Calculated properties

| Formula | Case | Method | Remark | Result |
|---|---|---|---|---|
| zinc blende GaN co-doped with 12.5% Ca and 12.5% Sn on the cation sites | zero external stress, random alloy modelled by one Ga36Ca6Sn6N48 SQS | DFT-r2SCAN | not checked against measurements | lattice constant a 4.645 Å |
| zinc blende GaN co-doped with 8.33% Li and 16.7% Si on the cation sites | zero external stress, random alloy modelled by one Ga36Si8Li4N48 SQS | r²SCAN+rVV10 | not checked against measurements | lattice constant a 4.433 Å |
| perovskite BaZrO3 with 2 Nd substituting for Ba and 1 Ba vacancy per 8 formula units | lowest-energy arrangement found, fully relaxed cell, space group Pmm2, pseudocubic a ≤ b ≤ c | DFT (LDA) | not checked against measurements | lattice constant a 4.100 Å; lattice constant b 4.101 Å; lattice constant c 4.107 Å; volume per formula unit 69.07 Å³; mean bond angle at the anions that join octahedra 162.3 degrees |
| polar orthorhombic (Pca21) ZrO2 with La on 12.5% of the cation sites and Mo on 6.25% of the cation sites | zero external stress, random alloy modelled by one Zr26La4Mo2O64 SQS | DFT (LDA) | not checked against measurements | lattice constant a 5.279 Å; lattice constant b 5.093 Å; lattice constant c 5.107 Å |
| perovskite SrTiO3:In,Nb (1 In_Ti + 1 Nb_Ti per 8 f.u.) | stress-free P1 cell, most stable ordering found, pseudocubic frame with a ≤ b ≤ c | r²SCAN+rVV10 | not checked against measurements | lattice constant a 3.941 Å; lattice constant b 3.942 Å; lattice constant c 3.942 Å; volume per formula unit 61.23 Å³; mean bond angle at the anions that join octahedra 167.1 degrees; largest deviation of a cell angle from 90° 0.2 degrees |
| perovskite BaTiO3:Sc,Nb (1 Sc_Ti + 1 Nb_Ti per 8 f.u.) | most stable configuration found, fully relaxed, monoclinic Cm, pseudocubic a ≤ b ≤ c | DFT (LDA) | not checked against measurements | lattice constant a 3.969 Å; lattice constant b 3.969 Å; lattice constant c 4.005 Å; volume per formula unit 63.09 Å³; mean bond angle at the anions that join octahedra 174.6 degrees; largest deviation of a cell angle from 90° 0.1 degrees |
| SrTiO3 in the perovskite structure with 1 Nd and 1 Al substituting for Sr and Ti, respectively, per 8 f.u. | one special quasirandom structure, stress-free, space group P1, pseudo-cubic axes ordered a ≤ b ≤ c | r²SCAN+rVV10 | not checked against measurements | lattice constant a 3.868 Å; lattice constant b 3.881 Å; lattice constant c 3.882 Å; volume per formula unit 58.27 Å³; mean bond angle at the anions that join octahedra 170.1 degrees; largest deviation of a cell angle from 90° 0.2 degrees |
| wurtzite AlN alloyed with Sr and Sn at 25% and 25% of the cation sites, respectively | zero external stress, random alloy modelled by one Al24Sr12Sn12N48 SQS | DFT (LDA) | not checked against measurements | lattice constant a 3.405 Å; lattice constant c 5.348 Å |
| zinc blende AlN with Ga on 4.17% of the cation sites and Lu on 4.17% of the cation sites | stress-free, one quasi-random Al44Ga2Lu2N48 cell | DFT (LDA) | not checked against measurements | lattice constant a 4.376 Å |
| polar orthorhombic (Pca21) HfO2 with Al on 12.5% of the cation sites and Mo on 6.25% of the cation sites | stress-free, one quasi-random Hf26Al4Mo2O64 cell | DFT (LDA) | not checked against measurements | lattice constant a 5.171 Å; lattice constant b 4.922 Å; lattice constant c 4.960 Å |
| zinc blende GaN with Mg on 8.33% of the cation sites and Ge on 8.33% of the cation sites | stress-free, one quasi-random Ga40Mg4Ge4N48 cell | r²SCAN+rVV10 | not checked against measurements | lattice constant a 4.499 Å |
| layered hexagonal AlN co-doped with 16.7 cat% Zn and 16.7 cat% Ti, held flat | pinned to the wurtzite polymorph's (0001) surface mesh, biaxial in-plane strain of +3%, cation disorder from a single Al32Zn8Ti8N48 SQS | DFT (LDA) | not checked against measurements | lattice constant a 3.237 Å; lattice constant c 4.310 Å |
| ZnO:Ca (8.33 cat%), layered hexagonal structure with the layers fixed flat | pinned to the wurtzite polymorph's (0001) surface mesh, biaxial in-plane strain of 0%, cation disorder from a single Zn44Ca4O48 SQS | r²SCAN+rVV10 | not checked against measurements | lattice constant a 3.271 Å; lattice constant c 4.855 Å |
| AlN:Y (33.3 cat%), layered hexagonal structure with the layers fixed flat | pinned to the wurtzite polymorph's (0001) surface mesh, biaxial in-plane strain of +1%, cation disorder from a single Al32Y16N48 SQS | DFT (LDA) | not checked against measurements | lattice constant a 3.358 Å; lattice constant c 4.701 Å |
| perovskite BaZrO3 with 1 La and 1 K for Ba per 8 formula units | minimum-energy configuration among those sampled, fully optimized, P-4m2 symmetry, a ≤ b ≤ c in pseudocubic notation | r²SCAN+rVV10 | not checked against measurements | lattice constant a 4.161 Å; lattice constant b 4.161 Å; lattice constant c 4.193 Å; volume per formula unit 72.59 Å³; mean bond angle at the anions that join octahedra 168.5 degrees |
| ZnS:Mg (4.17 cat%), layered hexagonal structure with the layers fixed flat | zero external stress, random alloy modelled by one Zn46Mg2S48 SQS | r²SCAN+rVV10 | not checked against measurements | lattice constant a 3.953 Å; lattice constant c 5.787 Å |
| wurtzite GaN with 4.17% of the anions replaced by As | Ga48N46As2 cell at its equilibrium lattice parameters | DFT-HSE06 | not checked against measurements | lattice constant a 3.218 Å; lattice constant c 5.231 Å |
| magnesium and titanium co-doped Al0.67Sc0.33N, rocksalt phase, at 4.17% and 4.17% of the cation sites, respectively | zero external stress, random alloy modelled by one Al28Sc16Ti2Mg2N48 SQS | DFT (LDA) | not checked against measurements | lattice constant a 4.193 Å |
| cubic rocksalt (B1) GaN with 4.17% chromium substitution on the cation sublattice | zero external stress, random alloy modelled by one Ga46Cr2N48 SQS | DFT (LDA) | not checked against measurements | lattice constant a 4.180 Å |
| polar o-ZrO2 with 12.5% of the cations replaced by Ga and 3.12% of the O sites left vacant as compensation | (111)-oriented film at 0% biaxial strain, single Zr28Ga4O62 special quasirandom structure | DFT-PBEsol | not checked against measurements; the polar phase is strongly distorted | lattice constant a 5.249 Å; lattice constant b 5.020 Å; lattice constant c 5.088 Å |
| polar orthorhombic (Pca21) Hf0.75Zr0.25O2 with Si on 3.12% of the cation sites | stress-free, one quasi-random Hf23Zr8SiO64 cell | DFT-HSE06 | not checked against measurements | lattice constant a 5.273 Å; lattice constant b 5.025 Å; lattice constant c 5.055 Å |
| Zn0.67Mg0.33O:Sr (4.17 cat%), layered hexagonal structure with the layers fixed flat | zero external stress, random alloy modelled by one Zn30Mg16Sr2O48 SQS | r²SCAN+rVV10 | not checked against measurements | lattice constant a 3.469 Å; lattice constant c 4.388 Å |
| layered hexagonal (held flat) Al0.67Sc0.33N with C on 2.08% of the anion sites and O on 2.08% of the anion sites | stress-free, one quasi-random Al32Sc16CN46O cell | r²SCAN+rVV10 | not checked against measurements | lattice constant a 3.425 Å; lattice constant c 4.304 Å |
| polar o-HfO2 with 12.5% of the cations replaced by Y and 3.12% of the O sites left vacant as compensation | (111)-oriented film at -2% biaxial strain, single Hf28Y4O62 special quasirandom structure | DFT-PBEsol | not checked against measurements | lattice constant a 5.190 Å; lattice constant b 5.030 Å; lattice constant c 5.090 Å |
| wurtzite GaN with 8.33% of the anions replaced by P | Ga48P4N44 cell at its equilibrium lattice parameters | DFT-HSE06 | not checked against measurements | lattice constant a 3.240 Å; lattice constant c 5.270 Å |
| polar orthorhombic (Pca21) Hf0.5Zr0.5O2 with Y on 9.38% of the cation sites and V on 9.38% of the cation sites | stress-free, one quasi-random Hf13Zr13Y3V3O64 cell | DFT-r2SCAN | not checked against measurements; the polar phase is strongly distorted | lattice constant a 5.355 Å; lattice constant b 5.053 Å; lattice constant c 5.099 Å |
| zinc blende Al0.75Sc0.25N co-doped with 8.33% Ca and 8.33% Hf on the cation sites | zero external stress, random alloy modelled by one Al28Sc12Hf4Ca4N48 SQS | DFT-PBEsol | not checked against measurements | lattice constant a 4.606 Å |
| BaTiO3 in the perovskite structure with 1 La and 1 N substituting for Ba and O, respectively, per 8 f.u. | most stable configuration found, fully relaxed, monoclinic Cm, pseudocubic a ≤ b ≤ c | r²SCAN+rVV10 | not checked against measurements | lattice constant a 3.976 Å; lattice constant b 3.976 Å; lattice constant c 4.031 Å; volume per formula unit 63.74 Å³; mean bond angle at the anions that join octahedra 172.7 degrees; largest deviation of a cell angle from 90° 0.1 degrees |
| superlattice built from repeated rutile TiO2/SiO2 (101) bilayers | 3 + 1 cation layers per period, relaxed at zero stress, P21/c, referred to the ideal rutile unit cell axes | r²SCAN+rVV10 | not checked against measurements | lattice constant a 4.467 Å; lattice constant b 4.479 Å; lattice constant c 2.900 Å; volume per formula unit 29.01 Å³; largest deviation of a cell angle from 90° 0.4 degrees |
| layered hexagonal (held flat) GaN with Ca on 16.7% of the cation sites and Hf on 16.7% of the cation sites | clamped to the wurtzite phase's (0001) plane at -2% biaxial strain, one quasi-random Ga32Ca8Hf8N48 cell | DFT-PBEsol | not checked against measurements | lattice constant a 3.282 Å; lattice constant c 5.409 Å |
| perovskite KTaO3 with 2 Nb for Ta in 8 formula units | one quasi-random cell, stress-free, space group Cm, pseudocubic axes a ≤ b ≤ c | DFT-PBEsol | not checked against measurements | lattice constant a 3.988 Å; lattice constant b 3.988 Å; lattice constant c 3.993 Å; volume per formula unit 63.50 Å³; mean bond angle at the anions that join octahedra 176.9 degrees |
| layered hexagonal (held flat) Al0.67Sc0.33N with C on 4.17% of the anion sites and O on 4.17% of the anion sites | zero external stress, random alloy modelled by one Al32Sc16C2N44O2 SQS | DFT-r2SCAN | not checked against measurements | lattice constant a 3.427 Å; lattice constant c 4.334 Å |